First-principles data

r2SCAN meta-GGA predicts that Ga2 Pt2 Zn1 [P-3m1, No. 164] has a density of 12.23 g/cm³, an energy above competing phases of -3 meV/atom, a cohesive energy of 4.34 eV/atom and a states at Fermi level of 0.28 per eV per atom.

r2SCAN meta-GGA predicts that Ti3 W1 [P2_1/m, No. 11] has a density of 8.09 g/cm³, an energy above competing phases of 69 meV/atom, a cohesive energy of 5.46 eV/atom and a states at Fermi level of 1.42 per eV per atom.

r2SCAN meta-GGA predicts that MgReC2 [P63/mmc] has a density of 9.34 g/cm³, an energy above competing phases of 326 meV/atom, a cohesive energy of 5.83 eV/atom and a states at Fermi level of 0.51 per eV per atom.

r2SCAN meta-GGA gives B2 C2 Ca1 [I4/mcm, No. 140] a density of 2.70 g/cm³, an energy above competing phases of -71 meV/atom and a cohesive energy of 6.37 eV/atom.

r2SCAN meta-GGA predicts that MgHf2RhPt2Sb3 [P3m1] has a density of 10.91 g/cm³, an energy above competing phases of 18 meV/atom and a cohesive energy of 5.29 eV/atom.

r2SCAN meta-GGA gives Bi1 Ca1 Li6 Pb2 [Immm, No. 71] a density of 4.87 g/cm³, a cohesive energy of 2.33 eV/atom and a states at Fermi level of 0.628 per eV per atom.

r2SCAN meta-GGA predicts that GaRuO4 [P21/c] has a density of 6.29 g/cm³, an energy above competing phases of 5 meV/atom and a cohesive energy of 4.88 eV/atom.

r2SCAN meta-GGA predicts that Ag1 S2 Ti1 [P6_3/mmc, No. 194] has a density of 4.74 g/cm³, an energy above competing phases of 68 meV/atom, a cohesive energy of 4.42 eV/atom and a states at Fermi level of 0.42 per eV per atom.

DFT (PBEsol) gives Ag1 In6 Pt3 [P-3m1, No. 164] a density of 11.34 g/cm³, an energy above competing phases of 44 meV/atom and a states at Fermi level of 0.30 per eV per atom.

SCAN predicts that Ba2 K1 Mo2 O9 V1 [P-3m1, No. 164] has a density of 6.16 g/cm³ and a states at Fermi level of 0.29 per eV per atom.

DFT (PBEsol) predicts that Ta11 Ti4 [C2/m, No. 12] has a density of 13.89 g/cm³, an energy above competing phases of 35 meV/atom and a states at Fermi level of 1.35 per eV per atom.

r2SCAN+rVV10 gives Ca1 Pr3 Te4 [Pm-3m, No. 221] a density of 6.24 g/cm³, an energy above competing phases of 19 meV/atom and a states at Fermi level of 0.48 per eV per atom.